We ran r²SCAN on Mg4Pt3In (space group No. 123) and found that its volume is 17 A^3/atom.
When Pb3SnHgTe5 (space group No. 160) is calculated with LDA, the volume is 31 A^3/atom.